First-principles data

compound & space group & theory & result \\
\hline
RbGdIn$_{2}$I$_{6}$ & R3 & r2SCAN & c$_{33}$ 10.79 GPa; c$_{44}$ 4.43 GPa; largest local spin magnetic moment μ$_{spin}$ 7.034 Bohr magnetons; Poisson's ratio from the Hill-averaged bulk and shear moduli 0.419; polycrystalline longitudinal sound velocity 1.762 km s⁻¹; polycrystalline shear wave velocity 0.659 km s⁻¹ \\
BaSbAsO$_{6}$ & P312 & LDA & c$_{33}$ 134.7 GPa; c$_{44}$ 42.37 GPa; Poisson's ratio from the Hill-averaged bulk and shear moduli 0.308; polycrystalline longitudinal sound velocity 5.652 km s⁻¹; polycrystalline shear wave velocity 2.980 km s⁻¹; θ$_{D}$^el 409.7 K \\